Compound & Symmetry & Theory & Remark & Calculated lowest direct QP bandgap (G0W0, before subtracting the exciton binding energy) [eV] \\
\hline
Sr3Lu4O9 & R32, No. 155 & G0W0 from r2SCAN & - & 5.19 \\
PtGeSe & Pca21 & G0W0 from r2SCAN & - & 1.53 \\
K2Te3 & Pnma, No. 62 & G0W0 from r2SCAN & - & 1.77 \\
inverse perovskite Sr3GeO & Pnma, No. 62 & G0W0 from r2SCAN & - & 0.99 \\
cubic K2LiAlF6 & Fm-3m & G0W0 from r2SCAN & - & 13.15 \\
NdBO3 & Pnma & G0W0 from r2SCAN & 4f levels left out & 7.61 \\
Hf3TiO8 & I-42m, No. 121 & G0W0 from r2SCAN & - & 5.80 \\
alpha-Be3N2 & - & G0W0 from r2SCAN & - & 5.41 \\